Simulation summary

crystal, symmetry, system, theory, remark, E_vac − E_CBM [eV]
monoclinic GaAl2N3, "C2/m, no. 12", "(100) facet, 18.5 Å film", HSEsol, -, 2.2
trigonal Ra2SrPo3, "P-3m1, no. 164", "(10-10) facet, 8.7 Å film", HSE06, -, 3.0
monoclinic Mo3S3SeTe2, "Cm, no. 8", "free-standing 2D crystal, 1 layer", r2SCAN+D3(BJ), doubtful, 3.6
orthorhombic Ge3C2, "Imm2, no. 44", "(110) facet, 11.4 Å film", LDA, -, 4.6
trigonal InGaSSe, "P3m1, no. 156", "free-standing 2D crystal, 1 layer", PBEsol+D3(BJ), doubtful, 4.4
tetragonal Cs2SnCl2I2, "I4/mmm, no. 139", "(100) facet, 5.5 Å film", PBEsol, -, 2.5
trigonal UCu2P2, "P-3m1, no. 164", "(11-20) facet, 7.7 Å film", HSE06, doubtful, 3.6
monoclinic LiTlCl4, "C2/m, no. 12", "free-standing 2D crystal, 2 layers", HSE06+D3, -, 5.4
tetragonal Hg5S2Se2Te, "I-4m2, no. 119", "(100) facet, 4.3 Å film", HSE06, -, 4.0
cubic Cs2NaTiCl6, "Fm-3m, no. 225", "(110) facet, 7.3 Å film", HSE06, -, 3.1
tetragonal AgCuIn2S4, "I-42m, no. 121", "(100) facet, 14.1 Å film", HSE06, -, 5.4
Ca5As4P4, C2/m, "(010) surface, 12.1 Å film", LDA, -, 2.7
rhombohedral KLaS2, "R-3m, no. 166", "(11-20) facet, 12.7 Å film", r2SCAN+D3(BJ), -, 1.9
CdHgOSe, Pca21, "(100) surface, 16.7 Å film", PBEsol, -, 5.2
Ge4SSe3, -, "Ga substituting for Ge (site 3 of 4) in a sheet, 1 in 16", HISS, -, 4.1
YSI, -, free-standing 2D crystal, LDA, -, 4.1
Cd3Hg2STe4, P1, "(010) surface, 6.7 Å film", r2SCAN, -, 3.9
orthorhombic RbH2OF, "Pnma, no. 62", "(010) facet, 6.2 Å film", HISS, -, 0.8
In4Se3S, -, sheet, PBEsol, doubtful, 4.3
Cu2GeSe2Te, Imm2, "(100) surface, 4.0 Å film", r2SCAN, -, 4.2
triclinic Te2O3F2, "P-1, no. 2", "free-standing 2D crystal, 2 layers", TASK, -, 2.7
AgPbAsS3, P21/c, "(001) surface, 3.6 Å film", PBEsol, -, 3.7
Ag3Zn2F8, C2/m, "(110) surface, 11.1 Å film", WC, -, 6.9
Bi4SeTe5, C2/m, "(010) surface, 8.7 Å film", HSE06, -, 4.7